a bilayer of α-In2Se3-type Ga2Se3 (fourfold side down) on α-In2Se3-type Ga2Se3 (fourfold side up) midway between AcBbA BcCaB and AcBbA CaAbC stacking (stacking sequence read from the bottom up, capital letters denote anions) was studied in optB86b-vdW (remark: not checked against measurements; sensitive to the choice of valence shells), where its ΔE_stack vs. AcBbA BcCaB equals 15.90 meV per unit cell and its van der Waals gap (distance between facing atomic planes) equals 3.331 Å. the isolated neutral Cu–Sn diatomic system (lowest state found, V(r)/(Z_1Z_2e²/4πε_0r)) was studied in scalar-relativistic r2SCAN (remark: not checked against measurements), where its screening function at an interatomic distance of 0.3 Å equals 0.129, its screening function at an interatomic distance of 0.35 Å equals 0.101, its screening function at an interatomic distance of 0.4 Å equals 0.0808, its screening function at an interatomic distance of 0.45 Å equals 0.0653, its screening function at an interatomic distance of 0.5 Å equals 0.0518 and its screening function at an interatomic distance of 0.6 Å equals 0.0331. Within r²SCAN, F on O's site in amorphous InGaZnO4 (cooled at 3 K/ps) (charge -1, as a fluoride ion, with two electrons trapped near it, with F bonded to Zn at 2.08 Å, Zn at 2.12 Å, In at 2.21 Å) (remark: a learned potential made the glass; a lower form of another sort isn't counted) is found to have a highest harmonic vibrational frequency of the defect atoms (host fixed) of 317 cm⁻¹ and a Bader charge on that F atom of -0.80 e. Within RPBE ΔSCF on r2SCAN+rVV10 geometries, a C atom (in C6H12; bonded to H and 2 C, and to Ru of the surface; C-C 1.49 to 1.53 Å, C-surface Ru 2.17 Å) of reacted 3-hexyne (turned into C6H11 (with H from the slab, on H and Ru)) on Ru(0001) fully covered with fcc-site H (adsorbed at a surface density of 0.99 × 10¹⁴ per cm²) (remark: not checked against measurements; other products may be lower) is found to have a core-level C 1s binding-energy shift (relative to C bonded to 2 C in gaseous hexyne, after adding the adsorbate-free surface's work function) of -1.65 eV. The reaction aniline → NHPh* + H* (by N-H scission) on bare (111) face of platinum (surface cell area 1.07 nm²) was studied in r2SCAN+rVV10 (remark: its electronic state is in doubt), where its atoms-in-molecules (AIM) charge of the reacting Pt atom at the transition state equals 0.15 e, its atoms-in-molecules (AIM) charge of the reacting N atom at the transition state equals -1.00 e and its atoms-in-molecules (AIM) charge of the reacting H atom at the transition state equals 0.23 e. Within rev-vdW-DF2, Cp adsorbed on Ni/Si-terminated NiSi(111) is found to have a d(C_ads–Si_surf), shortest of 1.91 Å and a largest C-C bond length inside the adsorbate of 1.56 Å. Within rev-vdW-DF2, O3-nickel dioxide (remark: not checked against measurements) is found to have an enthalpy of formation of -0.80 eV/atom. Within r2SCAN+rVV10, the etch step *AlF2 + HCl(g) → *AlF2-Cl + H (on 1 O) (HCl splitting its H-Cl bond) on a-Al₂O₃ surface at a coverage of 7.2 F nm⁻² (site with one Al initially bonded to two F (1.65, 1.72 Å) and two O (1.79, 1.82 Å), cell area 1.11 nm²) (remark: one patch of a glass that a learned potential made; one site of one small amorphous model; the surface is metastable, as it has a lower form) is found to have a theoretical gap between the highest occupied and lowest unoccupied levels of the thin slab before reaction, including surface states of 4.48 eV, a theoretical thin-slab band gap including surface states at the transition state of 4.43 eV and a theoretical thin-slab energy gap with the products still on the surface, taking surface states into account of 4.02 eV. O interstitial in amorphous In-Ga-O (In:Ga = 1:2) (ε_F at the CBM, chemical potential from ½O₂, site with a peroxo group for q = 0, binding Ga (1.95 Å) and In (2.36 Å) through one O, Ga (1.91 Å) and In (2.17 Å) through the other) was studied in DD-PBE0 (remark: a learned potential made the glass; not checked against measurements, and a related check on crystals missed; a single hole may be bound too weakly; one site in one model; includes a lasting rearrangement of the glass), where its charged-state formation energy (q = -1) equals -0.31 eV. The etch step (*Si)3Si• + CF3I(g) → (*Si)3SiI + CF3(g) (the dangling bond taking I from CF3I) on H-terminated Si(111) (one H per surface Si atom) (cell area 1.15 nm²) was studied in HSE06-D3(BJ)//r2SCAN+rVV10 with a ωB97M-V cluster correction (remark: not checked against measurements), where its reactant adsorption energy (negative if bound) equals -0.35 eV, its ΔE_rxn with reactants and products at infinite separation equals -0.76 eV, its final-state energy relative to the separated reactants (products still adsorbed) equals -0.88 eV and its E_des of the gaseous product equals 0.12 eV. An In atom (bonded to 6 O at 2.09 to 2.43 Å) in amorphous In-Ga-Zn-O (In:Ga:Zn = 2:2:1) (quenched, defect-free, sample ID 2) was studied in LAK on r2SCAN geometries (remark: such values missed their lab check, which had only other elements; a learned potential made the glass; the sign means little, as η is near 1), where its ¹¹⁵In quadrupolar coupling constant C_Q equals 169 MHz. SiHI₂* dissociation to SiI₂* + H* on the CoSi(100) surface exposing both Co and Si was studied in optB88-vdW//rev-vdW-DF2 (remark: not checked against measurements), where its reaction energy E_rxn, non-interacting separate adsorbates equals -0.08 eV. Within RPBE//rev-vdW-DF2, CH₂CCCHCHCH* dissociation to CH₂CCCHCHC* + H* on the IrAl(110) surface exposing both Al and Ir (remark: not checked against measurements) is found to have a reaction energy E_rxn, non-interacting separate adsorbates of 0.11 eV. Within r2SCAN+rVV10, a surface Co atom (bonded to H and 9 Co; level with the adsorbate-free surface's top heavy atom; one of 2 alike) beside reacted BuSH (split into C4H9S (on Co) and H (on Co)) on bare Co(0001) (coverage 1.19 per nm²) (remark: other products may be lower) is found to have a Co–H bond length of 1.73 Å, a smallest bond length d(Co–Co) of 2.41 Å and a maximum bond distance r_max(Co–Co) of 2.47 Å. Within LDA, wurtzite AlN with Mg on 16.7% of the cation sites and Ti on 16.7% of the cation sites (stress-free, one quasi-random Al32Mg8Ti8N48 cell, single domain) (remark: the same calculation in r2SCAN+rVV10 missed its lab check) is found to have a d33 piezoelectric coefficient of 14.3 pm/V, a d31 piezoelectric coefficient of -5.3 pm/V, a d15 piezoelectric coefficient of -2.8 pm/V and a clamped-film piezoelectric coefficient d33,f along c of 8.74 pm/V. the lithium germanide LiGe in I4₁/amd (r2SCAN-optimized geometry) was studied in HSE06 + Boltzmann transport with a constant mean free path (remark: not checked against measurements), where its Δρ_⊥/ρ_0 (orbital, averaged over three axes, Bλ = 100 T·nm) equals 3.4 %, its Δρ_⊥/ρ_0 (orbital, averaged over three axes, Bλ = 1000 T·nm) equals 76 %, its ordinary (orbital) longitudinal magnetoresistance averaged over three axes at a field–mean-free-path product of 100 T nm equals 1.8 % and its ordinary (orbital) longitudinal magnetoresistance averaged over three axes at a field–mean-free-path product of 1000 T nm equals 31 %. the gas-phase reaction BHBr2 → BBr2 + H was studied in rev-vdW-DF2//PBE0-D3(BJ) (remark: not checked against measurements), where its 298 K enthalpy of reaction equals 422.9 kJ mol⁻¹. An N atom (in C6H18HfN3; bonded to 2 C and Hf) of the adsorbed product of the step Hf(NMe2)4 → Hf(NMe2)3* + NMe2* on adsorbate-free W (110) facet (adsorbed at a surface density of 0.88 × 10¹⁴ per cm²) was studied in PBEsol ΔSCF on r2SCAN+rVV10 geometries (remark: its lab check passed, but had no case like this; the product may have lower forms; the hole is probably overscreened in this small cell; a charge-transfer final state, so the main line may lie higher), where its N 1s core-level binding energy relative to E_F (calibrated against one experimental peak) equals 398.27 eV. Within CCSD(T)//ωB97X-D3(BJ), the gas-phase reaction HN(CH3)2 + SiH(NH2)3 → H2 + Si(NH2)3(N(CH3)2) (second reactant: a molecular model of a hydride on nitride; surface modeled: silicon nitride) (remark: not checked against measurements) is found to have a H(products) − H(reactants) at 298 K of -63.0 kJ mol⁻¹. Within r²SCAN, fluorine replacing oxygen (FO) in ordered Hf₀.₅Zr₀.₅O₂ in Pc (polar orthorhombic phase, Hf and Zr in alternate (001) planes, charge +1, on the O site with 2 Hf at 2.04 to 2.13 Å and 1 Zr at 2.17 Å, atom: O with 2 Hf at 2.11 to 2.14 Å and 2 Zr at 2.17 to 2.30 Å, 4.2 Å from the defect) is found to have an O Bader charge q (ground state) of -1.33 e and an O Bader charge variation ΔQ with respect to the perfect lattice of 0.01 e. The reaction O-H* + HfCp(NMe2)3 → O-Hf(C5H5)(NMe2)2* + HNMe2 (HfCp(NMe2)3 = (cyclopentadienyl)tris(dimethylamido)hafnium) on amorphous Si₂N₂O surface terminated with 1.7 NH₂, 3.4 OH and 3.4 NH groups per nm² (surface cell area 1.18 nm²) was studied in ωB97M-V//r2SCAN+rVV10 (remark: not checked against measurements; its edge-sharing tetrahedra may be unusually reactive; one patch of a glass that a learned potential made; the slab has a lower form), where its ΔE, separated reactants → adsorbed products equals -2.10 eV, its reaction energy between isolated reactants and isolated products equals -1.64 eV and its energy of desorption of the volatile product equals 0.46 eV. Within r²SCAN, an N DB with two Si back bonds and one Ga back bond near the Si₃N₄/GaN interfaces on the polar faces (1.1 Å into the amorphous Si3N4 from interface 1, the Ga face, (0001), of GaN against Si3N4, total charge 0, reaction: N-H → bare N + H on a nearby anion) (remark: one path at one site in one model; not checked against measurements) is found to have a ΔE‡ (forward) of 2.29 eV, an energy of the transition state relative to the final state of 2.09 eV and an energy of reaction (final minus initial state) of 0.20 eV. Within optB88-vdW//rev-vdW-DF2, the reaction HCOOH* → HCO* + OH* on Mo(110) precovered with 7.1 F per nm² (1.12 nm² cell) (remark: the same calculation in rev-vdW-DF2 missed its lab check on clean surfaces' barriers; the layer rearranges into a higher form than its reference, and a lower one may exist; the barrier may be too high, as the path starts above the reactants' lowest state) is found to have a transition-state energy relative to the adsorbed reactant of 0.44 eV and a transition-state energy relative to the separately adsorbed products of 1.57 eV. Within a collision-limit estimate on CCSD(T)//PBE0-D3(BJ) with Lindemann falloff, the gas-phase reaction CH3CH(CH3)NCHCHO → CH3C(CH3)NCHCHO + H (remark: not checked against measurements) is found to have an upper-limit log10 k (k in s⁻¹) at 300 °C with 100 Pa of N₂ as bath gas of -13.5. La,Ti-codoped polar orthorhombic (Pca2_1) ZrO₂ with La on 6.25% and Ti on 3.12% of the cation sites and compensating vacancies on 1.56% of the O sites (stress-free, one SQS (Zr₂₉La₂TiO₆₃), homogeneous switching, polar layers become spacers and spacers become polar) was studied in r2SCAN+rVV10 (remark: this method missed its lab check; real films switch at far lower fields), where its E_c,int from the path's maximum slope, forward direction equals 7.1 MV/cm and its theoretical intrinsic coercivity from the steepest slope of the polarization-reversal path, backward equals 7.3 MV/cm. A Si atom (bonded to 2 H and 2 N, and to 2 Ni of the surface) of intact adsorbed SiH2(NMe2)2 on clean NiAl(110) slab (adsorbed at a surface density of 1.08 × 10¹⁴ per cm²) was studied in PBEsol ΔSCF on r2SCAN+rVV10 geometries (remark: its lab check passed, but had no case like this), where its Si 2p3/2 core-level binding energy relative to E_F (calibrated against one experimental peak) equals 100.94 eV. Cl trapped at a vacancy in tantalum in Im3̄m was studied in r2SCAN+rVV10 on rescaled r2SCAN geometries (remark: not checked against measurements), where its log10 of the vacancy concentration per host atom required to trap 50% of the Cl at 100 °C equals -43.2, its log10 of the vacancy concentration per host atom required to trap 50% of the Cl at 400 °C equals -24.3 and its log10 of the vacancy concentration per host atom required to trap 50% of the Cl at 800 °C equals -15.6. Within r²SCAN, Mo substituting for Al at the Σ5 (310)[001] symmetric tilt grain boundary in CsCl-type RuAl (one solute atom per 0.84 nm²) (remark: not checked against measurements) is found to have a Δ(2γ_int) per solute atom in the Rice-Wang model, solute at its most stable site on either fracture surface (negative = embrittling) of -0.19 eV, a solute-induced change in work of separation, with the solute at its most stable site on either fracture surface of -0.04 J m⁻² and a surface binding energy of the solute with respect to a substitutional site in bulk RuAl, most stable site on either fracture surface, negative for binding of 0.23 eV. Titanium replacing hafnium (TiHf) in ferroelectric orthorhombic hafnium oxide (total spin moment of 1 μB in the -1 charge state and 2 μB in the -2 charge state) was studied in r²SCAN, where its generalized coordinate change ΔQ, charge states -1/-2 equals 1.33 amu^½ Å and its maximum displacement of any atom between the q = -1 and q = -2 geometries equals 0.11 Å. Within ωB97M-V//ωB97X-D3(BJ), the gas-phase ion-pair formation e⁻ + tBuF → tBu⁺ + F⁻ + e⁻ (parent molecule: tert-butyl fluoride) (remark: not checked against measurements) is found to have a thermodynamic energy threshold E_thr at 0 K of 8.26 eV. Within HSE06, interstitial silicon (Siᵢ) in cubic gallium phosphide (remark: a lower state may be missing; the guest may have taken a host atom's site; a charge may not be stable; this method missed its lab check) is found to have an acceptor ionization energy (0/-) of 1.62 eV, a (0/-) defect level below the bottom of the conduction band of 0.64 eV, a (-/2-) defect level above the top of the valence band of 1.77 eV and a (-/2-) defect level below the bottom of the conduction band of 0.49 eV. Within r²SCAN, Pca2₁ Hf₀.₅Zr₀.₅O₂ with 6.25% Ge on the cation sites (uniform switching with polar-spacer interchange, (111) film, ε_biax = +1%, one quasirandom Hf₁₅Zr₁₅Ge₂O₆₄ cell) (remark: the same calculation in r2SCAN+rVV10 missed its lab check; another path to the same state is lower; real films switch at far lower fields) is found to have an E_c,int from the path's maximum slope, forward direction of 6.1 MV/cm and a theoretical intrinsic coercivity from the steepest slope of the polarization-reversal path, backward of 6.6 MV/cm.